crystal; system; functional; remark; result
S_Se point defect in suspended monolayer 2H-WSe2; -; DFT-HSE06; such sites, shapes and spins missed their lab check; "total spin magnetisation (q = 0) 0.0 Bohr magnetons; d_min(S–W) in charge state 0 2.40 Å; Bader charge of the S atom in charge state 0 -0.80 e"
an O vacancy near the interface of SiO2 on 4H-SiC(1-100); 2.6 Å into the amorphous SiO2 from interface 2, at a site bonded to 2 Si; DFT-HSE06; one site in one model; "net spin moment of the cell at charge +2 0.00 Bohr magnetons; shortest Si-Si distance across the vacancy in charge state +2 4.03 Å"
O vacancy with 2 added F near the a-SiO2/a-InGaZnO4 interface (model 2); a-InGaZnO4 side of interface 1, d = 1.2 Å; DFT-HSE06; one site in one model; net spin moment of the cell at charge 0 0.00 Bohr magnetons